According to PBEsol, Ba2TiTaO6 [P4/mmm] (on the lattice of Ba2ZrTaO6) has an electron-phonon resistivity at 300 K of 37 uOhm cm.
At the PBEsol level, ordered Mg0.5Cd0.5Sc [#225] shows an electron-phonon resistivity at 300 K of 41 uOhm cm.
At the r2SCAN level, Hf2TaIn [P4/mmm] (remark: doubtful) shows an electron-phonon resistivity at 300 K of 49 uOhm cm.
According to PBEsol, Ba2Ag [P-3m1] has an electron-phonon resistivity at 300 K of 50 uOhm cm.
At the PBEsol level, C15 HfNi2 shows an electron-phonon resistivity at 300 K of 64 uOhm cm.
At the r2SCAN level, AgScZr2 [#99] shows an electron-phonon resistivity at 300 K of 97 uOhm cm.
At the PBEsol level, Ga2C [P63/mmc] shows an electron-phonon resistivity at 300 K of 36 uOhm cm.
At the PBEsol level, BaCoRhGe2 [#119] shows an electron-phonon resistivity at 300 K of 21 uOhm cm.
At the r2SCAN level, PtNiCu2 [#119] shows an electron-phonon resistivity at 300 K of 11 uOhm cm.
According to r2SCAN, TaZnAl2 [#119] (in the WZnAl2 lattice) has an electron-phonon resistivity at 300 K of 12 uOhm cm.
At the PBEsol level, TiAgInSn [#47] (in the ZrAgInSn lattice) shows an electron-phonon resistivity at 300 K of 26 uOhm cm.
At the r2SCAN level, ordered Ti0.5Zr0.5B [#38] (in the TiTaB2 lattice) shows an electron-phonon resistivity at 300 K of 19 uOhm cm.
At the r2SCAN level, Pt2Cu [#15] (in the Al2Cu lattice) shows an electron-phonon resistivity at 300 K of 26 uOhm cm.
At the PBEsol level, ScZnCoGa [F-43m] shows an electron-phonon resistivity at 300 K of 45 uOhm cm.
At the r2SCAN level, Ta5Mo [P-3m1] shows an electron-phonon resistivity at 300 K of 19 uOhm cm.
According to r2SCAN, ScTaMo4 [#216] has an electron-phonon resistivity at 300 K of 14 uOhm cm.